| crystal | system | functional | remark | result |
|---|---|---|---|---|
| (-111) facet of monoclinic HfO2 hydroxylated to 2.3 terminal and 2.3 bridging OH sites per nm² | loss peak (mostly the O-H stretch of hydrogen-bonded OH bonded to two Hf) in the infrared difference spectrum (after less before, reacting groups only, field normal to the surface, 20 cm-1 line width) of the step O-H* + GaEt3 → O-GaEt2* + C2H6, cell area 1.3 nm² | r²SCAN+rVV10 | such values missed their lab check in r2SCAN+rVV10; the product may have lower forms | harmonic wavenumber 3112 cm-1 |
| the reaction Ru(PhEt)(chd)* → Ru(chd)* + PhEt* on Ru(10-15) precovered with 11.8 H per nm² | 1.69 nm² cell, PhEt: ethylbenzene, chd: 1,3-cyclohexadiene | harmonic transition-state theory on RPBE//rev-vdW-DF2 | the barrier may be too high, as the path starts above the reactants' lowest state; any barrier to entering the layer is left out; may be too fast, as any rise to the separated fragments isn't counted | log10 of the reaction probability per collision from the gas (300 °C, if the layer doesn't block it) -6.4 |